First-principles data

r²SCAN gives phosphorus(V) oxide (#91) a heat of formation of -2.00 eV/atom. Measurements on P2O5 (hexagonal, R3c) find a formation enthalpy of -2.2091 eV/atom (298.15 K, relative to white P).

r²SCAN gives AgCuZnSiTe4 (#7) a heat of formation of -0.23 eV/atom.

r²SCAN+rVV10 predicts that Sn7Te2Cl10 (#1) has a heat of formation of -0.98 eV/atom.

r²SCAN predicts that Sn5TeS4 (Cmc21) has a heat of formation of -0.42 eV/atom.

r²SCAN gives Cd4BeS5 (#82) a heat of formation of -0.87 eV/atom.

r²SCAN gives Zn3GaAl4 (#156) a heat of formation of 0.04 eV/atom.

r²SCAN+rVV10 gives Ca3GeSe4 (#166) a heat of formation of -1.76 eV/atom.

r²SCAN+rVV10 gives Pb3CdTe4 (Pm-3m) a heat of formation of -0.44 eV/atom.

HSEsol predicts that K2Hf3O6(O2) (#12) has a heat of formation of -2.92 eV/atom.

r²SCAN+rVV10 predicts that NF3 (Fd-3) has a heat of formation of -0.55 eV/atom.

revTPSS gives TaW (Pm-3m) a heat of formation of -0.10 eV/atom.

r²SCAN predicts that Ba3InP3 (Pnma) has a heat of formation of -1.15 eV/atom.